Calculated properties

With r2SCAN+rVV10, we obtain for the band of the Zr-O stretch of O bonded to Hf and Zr (mixed with the Hf-O stretch of O bonded to Hf and Zr; one mode per cell) at the reacting site after the step Hf-O-H* + ZrCl4 → Hf-O-ZrCl3* + HCl (earlier: HfCl4 binds at O-H and loses Cl as HCl, then H2O replaces the grafted group's Cl with OH, releasing HCl (three times)) on α-cristobalite SiO2(101) with 4.9 single silanols per nm² (1.6 nm² cell) (remark: the product may have lower forms; less sure, as it couples to atoms that were held) a weight of the assigned motion in the band of 36 %. Calculations on aqueous acid attack by H₃O⁺ on cluster-modeled TiO₂ (Ti(OH)₃-OTi(OH)₃) with hydrolytic Ti-O bond rupture (2 further explicit waters, etchant at 1 mol/L, hydrolysis) with ωB97M-V/SMD//B3LYP-D4 (remark: this method missed its lab check; includes the metal's uptake of water; the metal may hold too few waters; forms with a further bridge, which can be much lower, were left out) yield an electronic energy of the reactant complex relative to the isolated reactants of -96.1 kJ mol⁻¹, an electronic activation energy ΔE‡ for breaking the Ti–O bond, referenced to infinitely separated reactants of -59.5 kJ mol⁻¹ and a relative electronic energy of the product complex (separated reactants set to zero) of -63.1 kJ mol⁻¹. With LC-ωPBE-D3(BJ)/SMD//B3LYP-D4, we obtain for the transformation of SiH₂F(SiH₃) plus S(O)₂(OH)(OOH) into SiH₂F(OSiH₃) plus H₂SO₄ under aqueous conditions (undissociated molecules at 1 mol/L in pure water, no explicit solvent) (remark: checked against only a few measurements) a Gibbs free energy change for the reaction at 25 °C of -549.5 kJ mol⁻¹. With HSE06//r2SCAN+rVV10, we obtain for the reaction O(surface) + 2 HBr(g) → 2 Br(surface) + H2O(g) on initially bare m-WO₃(001) at an oxygen replacement density of 1.8 nm⁻², with 2 Br taking the place of each O (1.08 nm² cell) (remark: not checked against measurements) an integral reaction energy at this coverage, averaged from zero coverage of -0.18 eV and a mean energy of reaction for raising the coverage from 0.9 per nm² to this value of -0.41 eV.